We ran ωB97M(2)//PBE0-D3(BJ) on the gas-phase reaction [SnBr4]2 → 2 SnBr4 (remark: the dimer is a loose pair) and found that its dissociation enthalpy (T = 298 K) is 14.2 kJ mol⁻¹.
We ran HSE06-D3(BJ)//r2SCAN+rVV10 on the etch step F2(g) → F (on the site's neighbour H) + F (on the site's own Si), with the surface's Si-H parted, which frees HF (the first reaction of F2 near the Si-C back bond of (*C)3SiH) on 4H-SiC(0001), with one H on each top Si atom (0.98 nm² cell) (remark: not checked against measurements; on the hexagonally stacked one of this polytype's two terraces) and found that its ΔE (separated reactants → product) is -7.24 eV.
When polar orthorhombic (Pca21) ZrO$_{2}$ with Mg on 3.12% of the cation sites and compensating vacancies on 1.56% of the O sites (ε$_{xx}$ = ε$_{yy}$ = -3% referred to the polar phase's (001) plane, this phase's own lowest-energy orientation, one SQS realization, Zr$_{31}$MgO$_{63}$) is calculated with LDA (remark: not checked against measurements), the theoretical electronic band gap (counting any defect levels) is 3.61 eV.
When the gas-phase dissociative electron attachment e⁻ + HOCH2CH2OH → CH2CH2OH + OH⁻ (parent molecule: ethylene glycol) is calculated with B2GP-PLYP-D3(BJ)//ωB97X-D3(BJ) (remark: not checked against measurements), the 0 K thermochemical threshold energy is 2.22 eV.
When gaseous TiF4(NH3) (name: amminetetrafluorotitanium) is calculated with ωB97X-D3(BJ), the Hirshfeld partial charge on titanium is 0.70 e, the partial charge per F atom (Hirshfeld) is -0.24 e and the Hirshfeld charge on the NH3 ligand is 0.27 e.
We ran CCSD(T)//ωB97X-D3(BJ) on the gas-phase dissociative electron attachment e⁻ + TiCl(OMe) → TiCl⁻ + OCH3 (remark: not checked against measurements) and found that its 0 K thermochemical threshold energy is 3.82 eV.
When a C atom (in C6H15HfN2; bonded to 3 H and C; C-C 1.53 Å) of the adsorbed product of the step O-Hf(NEtMe)3* → O-Hf(NEtMe)(NMeCHMe)* + HNEtMe (earlier: Hf(NEtMe)4 binds at O-H and loses NEtMe as HNEtMe) on hydroxylated monoclinic HfO2(-111), with 2.3 terminal OH and 2.3 bridging OH per nm² (coverage 0.76 per nm²) is calculated with PBEsol ΔSCF on r2SCAN+rVV10 geometries (remark: not checked against measurements; the product may have lower forms), the C 1s core-level shift vs. C bound to 3 H and another C in gas-phase TEMAH is 0.27 eV.
When a parallel bilayer of Bi2Se3 on InSe midway between AbbA BcAbC and AbbA CaBcA stacking (stacking sequence read from the bottom up, capital letters denote anions, lattice-matched by strain) is calculated with HSE06-D3(BJ) on r2SCAN+rVV10 geometries (remark: not checked against measurements; sensitive to the layer spacing, which this method didn't relax), the energy relative to AbbA BcAbC stacking is 32.66 meV per unit cell.
We ran r²SCAN on an O atom (bonded to 3 Ga; 3.16 Å from the defect) at interstitial H (charge +1; as a hydroxyl; nearest metals Ga at 2.3 Å, Ga at 2.4 Å, Ga at 2.5 Å, Ga at 2.8 Å and Ga at 3.4 Å) in amorphous InGaO_x (In/Ga = 1/5) (remark: not checked against measurements; a learned potential made the glass; includes a lasting rearrangement of the glass; without the cell's charged background, about 0.2 eV higher per unit of positive charge; with the core hole its sign may differ) and found that its initial-state O 1s core-level binding energy shift relative to the O average in the defect-free film is -0.19 eV and its initial-state O 1s core-level binding energy shift relative to the same atom in the defect-free structure is 0.13 eV.
When an O atom (bonded to 4 Zn at 1.90 to 2.02 Å) in amorphous GaZnO_x (Ga/Zn = 1/5) (pristine, quenched model 1) is calculated with HSE06 on r2SCAN geometries (remark: such values missed their lab check; a learned potential made the glass), the ¹⁷O QCC (C_Q) is 1.64 MHz.
We ran transition-state theory on ωB97M-V//r2SCAN+rVV10 on the reaction O-H* + SiMe2(nBu)(NMe2) → O-SiMe2(nBu)* + HNMe2 (SiMe2(nBu)(NMe2) = butyl(dimethylamino)dimethylsilane) on methylated amorphous SiO2 (a model of SiOCH), with 2.8 Si-CH3 and 1.4 OH per nm² (1.45 nm² cell, gas at 10 Pa) (remark: r2SCAN+rVV10 missed its lab check on sticking probabilities; one patch of a glass that a learned potential made; the slab may have a lower form) and found that its Arrhenius activation energy referenced to the adsorbed state at 250 °C is 0.57 eV, its log10 of the surface reaction rate constant relative to the adsorbed state, k in s⁻¹, T = 250 °C is 5.9, its base-10 logarithm of the reverse rate coefficient in s⁻¹ at 250 °C is -0.7 and its log10 of the reaction probability at 250 °C is -4.0.
We ran HSE on a Li–N defect pair ($\mathrm{Li_{Ga}}$–$\mathrm{N_{O}}$) in monoclinic Ga$_{2}$O$_{3}$ (ground-state configuration in each charge state) (remark: not checked against measurements) and found that its lowest principal value of the defect elastic dipole, q = +3, Fermi energy at the valence-band maximum (expansion positive) is 6.6 eV, its middle of the three eigenvalues of the elastic dipole P, charge state q = +3, Fermi level pinned at the VBM, P > 0 for expansion is 8.6 eV and its maximum principal elastic dipole, charge +3, E$_{F}$ − E$_{VBM}$ = 0 (positive for expansion) is 13.8 eV.